DFT results

dipolar dissociation (DD) channel e⁻ + SiH<sub>2</sub>BrI → H⁻ + [SiHBrI]⁺ + e⁻ (gas phase) by B2GP-PLYP-D3(BJ)//ωB97X-D3(BJ) (remark: not checked against measurements) -> thermochemical threshold energy at 0 K 10.57 eV
the gas-phase dissociative ionization e⁻ + CHF2CF2 → CHF2⁺ + CF2 + 2 e⁻, parent molecule: 1,1,2,2-tetrafluoroethyl radical by B2GP-PLYP-D3(BJ)//ωB97X-D3(BJ) (remark: not checked against measurements) -> thermochemical threshold energy at 0 K 11.05 eV
process SiH(NH<sub>2</sub>)<sub>2</sub>(g) + e⁻ → Si(NH<sub>2</sub>)<sub>2</sub>(g) + H⁺(g) + 2e⁻ by r²SCAN-D4//ωB97X-D3(BJ) (remark: not checked against measurements) -> thermochemical threshold energy at 0 K 15.51 eV
gas-phase dissociative ionization e⁻ + NHSiMe3 → SiMe3 + NH⁺ + 2 e⁻, parent molecule: trimethylsilylaminyl radical by ωB97M-V//ωB97X-D3(BJ) (remark: not checked against measurements; a ground state's spin is unsure) -> thermochemical threshold energy at 0 K 17.45 eV
dissociative electron ionisation of an isolated TiCl<sub>3</sub>(NH<sub>2</sub>) molecule into TiCl<sub>3</sub>⁺, neutral NH<sub>2</sub> and 2 outgoing electrons by r²SCAN-D4//ωB97X-D3(BJ) (remark: not checked against measurements) -> thermochemical threshold energy at 0 K 12.16 eV
gas-phase dissociative electron attachment e⁻ + HfCpH2 → HfCpH⁻ + H by r²SCAN-D4//ωB97X-D3(BJ) (remark: not checked against measurements) -> thermochemical threshold energy at 0 K 2.71 eV
gas-phase ion-pair formation e⁻ + IMe → C5H7N2⁺ (SMILES [CH2]n1[c-][n+](C)cc1) + H⁻ + e⁻, parent molecule: 1,3-dimethylimidazol-2-ylidene by CCSD(T)//ωB97X-D3(BJ) (remark: not checked against measurements) -> thermochemical threshold energy at 0 K 10.01 eV
the gas-phase ion-pair formation e⁻ + HfCp2Me2 → HfCpMe2⁺ + Cp⁻ + e⁻ by B2GP-PLYP-D3(BJ)//ωB97X-D3(BJ) (remark: not checked against measurements) -> thermochemical threshold energy at 0 K 8.77 eV